- SrAl12 (C2/m): r²SCAN density of electronic states g(E) within roughly 0.4 eV on either side of the Fermi level 0.393 states/eV per atom
- monoclinic Ge<sub>3</sub>As<sub>2</sub>Sb (C2/m): PET-OMat-S+D3(BJ) (machine-learned potential) G<sub>Hill</sub> 24.03 GPa, Young's modulus (Voigt–Reuss–Hill average) 59.42 GPa, maximum zone-centre vibrational frequency of the computational cell 272.4 cm^-1, ν (Hill average) 0.237
- ilmenite-type magnesium metagermanate, Co substitutional on Mg (CoMg), with 25% cobalt: HSE06 lattice constant a 4.940 Å, c-axis lattice parameter 13.79 Å, doped-site bond distance d<sub>avg</sub>, averaged over the 6 nearest neighbours 2.125 Å, relative change in mean atomic volume 0.438 %
- hexagonal PdGaO<sub>2</sub> (P6<sub>3</sub>/mmc), Si substitutional on Ga (SiGa), with 25% silicon: r²SCAN lattice constant a 2.899 Å, c-axis lattice parameter 12.29 Å, doped-site bond distance d<sub>avg</sub>, averaged over the 6 nearest neighbours 1.879 Å, relative change in mean atomic volume -1.450 %
- orthorhombic AgZn<sub>2</sub>GaO<sub>4</sub> (Fmm2): r²SCAN cell volume per atom 13 Å^3/atom
- tetragonal TiAu<sub>2</sub> (I4/mmm), Mg substitutional on Ti (MgTi), with 20% magnesium: WC density of electronic states g(E) within roughly 0.4 eV on either side of the Fermi level 0.530 states/eV per atom, net spin magnetisation per cell 0.000 μB, largest local spin magnetic moment μ<sub>spin</sub> 0.000 μB
- Be2CdSe3 (Fdd2), (010) surface, 5.8 Å film: PET-OMAD-S+D3(BJ) (machine-learned potential) E<sub>surf</sub> 0.7 J/m2
- tetragonal Y<sub>4</sub>Au<sub>5</sub>In (P4/mmm), (110) facet, slab thickness = 10.0 Å: PBEsol work function φ 3.4 eV